Crystal; Space group; Theory; r2SCAN+SOC band gap [eV]
barium tritelluride; P4̄2₁m, No. 113; r2SCAN with spin-orbit coupling; 1.01
Mg₃Te₂Se; Cmc2₁, No. 36; r2SCAN with spin-orbit coupling; 2.91
stannite CuZn₂InS₄; I4̄2m, No. 121; r2SCAN with spin-orbit coupling; 1.17